First-principles data

[PBEsol] BaCo2S3 (Cmcm), I_S defect (4-fold site), 1 in every 12 substituted: density of states within about 0.4 eV of the Fermi level = 0.792 states/eV per atom, spin polarisation near the Fermi level = -2.06 %, net spin moment of the cell = 8.362 μB, largest spin moment on one atom = 1.117 μB
[PET-OMat-S (machine-learned potential)] ordered Sc0.5Ga0.5N (C2/m), neutral Va_N defect (next to 2 Ga and 4 Sc), pure-element reservoirs, 32-atom supercell: formation energy = 2.93 eV
[HISS] TiMoAl4 (I-4m2), W_Mo defect, 1 in every 4 substituted: density of states within about 0.4 eV of the Fermi level = 0.299 states/eV per atom
[HSE06] CrMoF6 (R-3), neutral Mo_Cr defect, 32-atom host supercell: largest spin moment on one atom = 2.437 μB
[HSE06] B2 RuAl (Pm-3m), Nb substituting for Al, 1 in 16: substitution energy = -0.69 eV
[HISS] YIrGe (Pnma), (010) facet, 8.5 Å thick layer: density of states within about 0.2 eV of the Fermi level = 0.374 states/eV per atom
[PBEsol] MgBeZn2Te4 (Pm): volume = 27.6 Å³/atom
[HISS] HfCoSi (P4/nmm), (100) facet, 7.4 Å thick layer: density of states within about 0.2 eV of the Fermi level = 0.324 states/eV per atom
[PBEsol] TiCu2Al (Fm-3m), Cr substituting for Ti, 1 in 8: substitution energy = 1.70 eV
[HISS+SOC] ordered Hf0.5Zr0.5SSe, Te_S defect (next to 2 Hf and 1 Zr) in a sheet, 1 in every 12 substituted (remark: doubtful): electron affinity = 4.85 eV
[MACE-MPA-0 (machine-learned potential)] HfGeO4 (I41/amd), (110) surface, 11.8 Å film: surface energy = 1.03 J/m2
[vdW-DF2] In5N2As2Sb (R3m), (11-20) facet, 8.0 Å thick layer: ionization energy = 4.97 eV